According to r²SCAN, InAgSSe (space group R-3m) (on the lattice of YAgSSe) has a nearest-neighbor distance averaged over all atoms of 2.659 Å and a ⟨d⟩ from the In site to its 7 NNs of 2.888 Å.
At the r²SCAN level, VInO2 (space group R-3m) shows a nearest-neighbor distance averaged over all atoms of 2.089 Å and a ⟨d⟩ from the In site to its 2 NNs of 2.312 Å.
At the r²SCAN level, LiThNS (space group R-3m) (constrained to the LiThNSe lattice) shows a nearest-neighbor distance averaged over all atoms of 2.438 Å and a ⟨d⟩ from the S site to its 4 NNs of 2.545 Å.
According to r²SCAN, W3Mo5 (space group P4mm) (on the lattice of Ta3Mo5) has a nearest-neighbor distance averaged over all atoms of 2.772 Å and an avg. 1NN shell distance (W site) of 2.918 Å.
According to r²SCAN, CaAu2GaGe (space group I4mm) (constrained to the CaRh2GaGe lattice) has a nearest-neighbor distance averaged over all atoms of 2.569 Å and a ⟨d⟩ from the Au site to its 4 NNs of 2.519 Å.
According to r²SCAN, rhombohedral LaAlO3 (shear strain of +2.25% between the [1-100] and [11-20] directions) has a nearest-neighbor distance averaged over all atoms of 2.022 Å, a shortest O–X distance (X in the first shell) of 1.892 Å and a largest O–ligand distance in the first coordination shell of 1.914 Å.
At the r²SCAN level, CuGaSn (space group F-43m) (constrained to the NiGaSn lattice) shows a nearest-neighbor distance averaged over all atoms of 2.560 Å and a ⟨d⟩ from the Cu site to its 8 NNs of 2.560 Å.
At the r²SCAN level, NaTlSe2 (space group R-3m) (constrained to the NaTlS2 lattice) shows a nearest-neighbor distance averaged over all atoms of 2.794 Å and a ⟨d⟩ from the Se site to its 6 NNs of 2.811 Å.
According to r²SCAN, ordered Ta0.5Nb1.5Ni (space group Amm2) (-2.4% (100) biaxial strain, out-of-plane dimension fixed) has a nearest-neighbor distance averaged over all atoms of 2.569 Å, a shortest Ni–X distance (X in the first shell) of 2.561 Å and a largest Ni–ligand distance in the first coordination shell of 2.774 Å.
At the r²SCAN level, Ba2CaGeTe4 (space group P2/m) (constrained to the Ba2CaSnTe4 lattice) shows a nearest-neighbor distance averaged over all atoms of 3.284 Å and a ⟨d⟩ from the Ge site to its 6 NNs of 3.197 Å.
According to r²SCAN, MgAg2SiS4 (space group I-42m) (constrained to the MgAg2GeS4 lattice) has a nearest-neighbor distance averaged over all atoms of 2.303 Å and a ⟨d⟩ from the Si site to its 4 NNs of 2.151 Å.
According to r²SCAN, CdPb2Zn2Se5 (space group R3m) (constrained to the CdHg2Zn2Se5 lattice) has a nearest-neighbor distance averaged over all atoms of 2.518 Å and a ⟨d⟩ from the Pb site to its 4 NNs of 2.814 Å.